{"formula": "trigonal Sr2OF2", "sg": "P-3m1", "xc": "DFT (r2SCAN)", "E_form [eV atom⁻¹]": -3.68}
{"formula": "Ba3SrSn2RuO10", "sg": "Cmmm", "xc": "DFT (r2SCAN)", "E_form [eV atom⁻¹]": -2.38}